DFT results

Q: What does r2SCAN with a full core hole give for an O atom (neighbours Ga at 1.85 Å (which has 4 O), Zn at 1.90 Å (4 O), Zn at 1.97 Å (5 O)) in amorphous phase of In-Ga-Zn-O with 1:2:1 cation stoichiometry (sample 3, generated by quenching, no defect introduced, smeared by 1 eV, energy axis anchored to the peak position measured for ZnO) (remark: not checked against measurements; a learned potential made the glass)?
A: The absolute height of the 1st of 2 peaks in the oxygen K-edge absorption spectrum is 1.26 Mb and the O K-edge XAS peak cross-section (peak 2 of 2) is 0.58 Mb.

Task: estimate the r2SCAN with a full core hole result for an O atom (neighbours Ga at 1.91 Å (which has 4 O), Zn at 2.01 Å (4 O), Zn at 2.02 Å (4 O), In at 2.47 Å (6 O)) in amorphous phase of In-Ga-Zn-O with 3:1:1 cation stoichiometry (sample 1, generated by quenching, no defect introduced, smeared by 1 eV, energy axis anchored to the peak position measured for ZnO) (remark: not checked against measurements; a learned potential made the glass).
Answer: absolute height of the 1st of 3 peaks in the oxygen K-edge absorption spectrum 1.06 Mb, O K-edge XAS peak cross-section (peak 2 of 3) 0.97 Mb and O K-edge NEXAFS cross section at the 3rd of 3 maxima 0.42 Mb

Q: What does r2SCAN with half a core hole give for an O atom (neighbours In at 2.05 Å (which has 6 O), In at 2.12 Å (5 O), In at 2.13 Å (6 O)) in InGaZnO4 with an amorphous structure (sample 6, generated by quenching, no defect introduced, smeared by 1 eV, energy axis anchored to the peak position measured for ZnO) (remark: not checked against measurements; a learned potential made the glass)?
A: The absolute height of the 1st of 3 peaks in the oxygen K-edge absorption spectrum is 1.16 Mb, the O K-edge XAS peak cross-section (peak 2 of 3) is 0.94 Mb and the O K-edge NEXAFS cross section at the 3rd of 3 maxima is 0.44 Mb.

Q: What does r2SCAN with half a core hole give for an O atom (neighbours Zn at 1.94 Å (which has 4 O), Ga at 1.98 Å (5 O), Ga at 2.00 Å (5 O), In at 2.36 Å (6 O)) in amorphous In-Ga-Zn oxide (In:Ga:Zn = 2:2:1) (defect-free, quenched sample 4, 1 eV broadening, energy scale calibrated to ZnO's measured peak) (remark: not checked against measurements; a learned potential made the glass)?
A: The absolute height of the 1st of 2 peaks in the oxygen K-edge absorption spectrum is 1.54 Mb and the O K-edge XAS peak cross-section (peak 2 of 2) is 1.47 Mb.

Task: estimate the LAK with a full core hole on r2SCAN geometries result for an O atom (neighbours Ga at 1.83 Å (which has 4 O), Zn at 1.93 Å (4 O), In at 2.22 Å (6 O)) in amorphous phase of In-Ga-Zn-O with 1:1:4 cation stoichiometry (sample 4, generated by quenching, no defect introduced, smeared by 1 eV, energy axis anchored to the peak position measured for ZnO) (remark: not checked against measurements; a learned potential made the glass).
Answer: absolute height of the 1st of 4 peaks in the oxygen K-edge absorption spectrum 0.86 Mb, O K-edge XAS peak cross-section (peak 2 of 4) 0.91 Mb, O K-edge NEXAFS cross section at the 3rd of 4 maxima 0.68 Mb and photoabsorption cross-section σ at O K-edge peak 4 of 4 0.36 Mb

Task: estimate the r2SCAN with half a core hole result for an O atom (neighbours Zn at 1.89 Å (which has 4 O), Zn at 1.98 Å (5 O), In at 2.13 Å (6 O), In at 2.22 Å (4 O); 3.19 Å from the defect) at an O vacancy (charge 0; the missing O was bonded to 2 In and 2 Zn; nearest metals Zn at 1.5 Å, In at 1.9 Å, In at 2.4 Å, Zn at 2.6 Å and Zn at 3.0 Å) in amorphous ternary oxide containing indium and zinc in a mole ratio of 1 to 3 (spectrum broadened by 1 eV, photon energies calibrated using the experimental ZnO peak) (remark: not checked against measurements; a learned potential made the glass; it may ionize in a larger cell; includes a lasting rearrangement of the glass).
Answer: absolute height of the 1st of 2 peaks in the oxygen K-edge absorption spectrum 1.13 Mb and O K-edge XAS peak cross-section (peak 2 of 2) 0.47 Mb

Q: What does LAK with a full core hole on r2SCAN geometries give for an O atom (neighbours Ga at 1.85 Å (which has 4 O), Zn at 1.87 Å (3 O), Zn at 2.00 Å (5 O)) in amorphous In-Ga-Zn oxide (In:Ga:Zn = 2:1:1) (defect-free, quenched sample 2, 1 eV broadening, energy scale calibrated to ZnO's measured peak) (remark: not checked against measurements; a learned potential made the glass)?
A: The absolute height of the 1st of 4 peaks in the oxygen K-edge absorption spectrum is 0.80 Mb, the O K-edge XAS peak cross-section (peak 2 of 4) is 0.85 Mb, the O K-edge NEXAFS cross section at the 3rd of 4 maxima is 0.75 Mb and the photoabsorption cross-section σ at O K-edge peak 4 of 4 is 0.57 Mb.

Task: estimate the r2SCAN with a full core hole result for an O atom (neighbours Ga at 1.80 Å (which has 4 O), Ga at 1.83 Å (4 O), In at 2.17 Å (6 O)) in amorphous phase of In-Ga-Zn-O with 4:2:3 cation stoichiometry (sample 2, generated by quenching, no defect introduced, smeared by 1 eV, energy axis anchored to the peak position measured for ZnO) (remark: not checked against measurements; a learned potential made the glass).
Answer: absolute height of the 1st of 3 peaks in the oxygen K-edge absorption spectrum 1.11 Mb, O K-edge XAS peak cross-section (peak 2 of 3) 0.88 Mb and O K-edge NEXAFS cross section at the 3rd of 3 maxima 0.46 Mb

Q: What does r2SCAN with half a core hole give for an O atom (of a hydroxyl; neighbours Ga at 2.00 Å (which has 6 O), Ga at 2.00 Å (5 O), Ga at 2.32 Å (5 O); H at 1.006 Å; 1.01 Å from the defect) at interstitial H (charge +1; as a hydroxyl; nearest metals Ga at 2.4 Å, Ga at 2.5 Å, Ga at 2.6 Å, Ga at 2.6 Å and Ga at 2.7 Å) in amorphous Ga2O3 (1 eV broadening, energy scale calibrated to ZnO's measured peak) (remark: not checked against measurements; a learned potential made the glass)?
A: The absolute height of the 1st of 2 peaks in the oxygen K-edge absorption spectrum is 0.98 Mb and the O K-edge XAS peak cross-section (peak 2 of 2) is 1.31 Mb.

Task: estimate the r2SCAN with half a core hole result for an O atom (neighbours Zn at 1.89 Å (which has 3 O), In at 2.18 Å (5 O), In at 2.27 Å (5 O), In at 2.27 Å (5 O); 2.61 Å from the defect) at an O vacancy (charge +2; the missing O was bonded to 2 In and 2 Zn; nearest metals Zn at 2.3 Å, In at 2.6 Å, Zn at 2.8 Å, In at 2.8 Å and Ga at 3.1 Å) in amorphous phase of In-Ga-Zn-O with 5:1:3 cation stoichiometry (spectrum broadened by 1 eV, photon energies calibrated using the experimental ZnO peak) (remark: not checked against measurements; a learned potential made the glass; includes a lasting rearrangement of the glass).
Answer: absolute height of the 1st of 3 peaks in the oxygen K-edge absorption spectrum 1.16 Mb, O K-edge XAS peak cross-section (peak 2 of 3) 1.08 Mb and O K-edge NEXAFS cross section at the 3rd of 3 maxima 0.60 Mb

Q: What does LAK with a full core hole on r2SCAN geometries give for an O atom (neighbours Ga at 1.89 Å (which has 5 O), In at 2.16 Å (6 O), In at 2.26 Å (6 O), In at 2.33 Å (6 O)) in amorphous phase of In-Ga-Zn-O with 10:1:1 cation stoichiometry (sample 3, generated by quenching, no defect introduced, smeared by 1 eV, energy axis anchored to the peak position measured for ZnO) (remark: not checked against measurements; a learned potential made the glass)?
A: The absolute height of the 1st of 4 peaks in the oxygen K-edge absorption spectrum is 0.90 Mb, the O K-edge XAS peak cross-section (peak 2 of 4) is 0.76 Mb, the O K-edge NEXAFS cross section at the 3rd of 4 maxima is 0.55 Mb and the photoabsorption cross-section σ at O K-edge peak 4 of 4 is 0.38 Mb.

Q: What does LAK with a full core hole on r2SCAN geometries give for an O atom (neighbours In at 2.07 Å (which has 6 O), In at 2.07 Å (5 O), In at 2.11 Å (6 O)) in amorphous ternary oxide containing indium and gallium in a mole ratio of 3 to 1 (sample 4, generated by quenching, no defect introduced, smeared by 1 eV, energy axis anchored to the peak position measured for ZnO) (remark: not checked against measurements; a learned potential made the glass)?
A: The absolute height of the 1st of 2 peaks in the oxygen K-edge absorption spectrum is 1.04 Mb and the O K-edge XAS peak cross-section (peak 2 of 2) is 0.71 Mb.